Calculated properties

Compound, Symmetry, Case, Theory, Result
YMnPb, No. 194, lattice parameters set to ScMnPb values, PBEsol, lowest optical-branch frequency at the BZ center (negative for an imaginary mode) 82.70 cm⁻¹
Sr2GaO4, I4/mmm, -, HSE06, bulk modulus B_0 116 GPa
TiAu4, I4/m, -, r2SCAN+D3(BJ)-ATM, atomic volume 16.8 Å³/atom
WNi2Al, No. 194, -, SevenNet-0 (machine-learned potential), atomic volume 13.2 Å³/atom